First-principles data

With r2SCAN meta-GGA, we obtain for a wolframite InO4Ta(11-1) slab (P2/c) a surface energy per unit area of 1.07 J m⁻².

With r2SCAN+rVV10, we obtain for the (10-1) facet of lead selenide PbSe3 (P21/m) a surface energy per unit area of 0.26 J m⁻².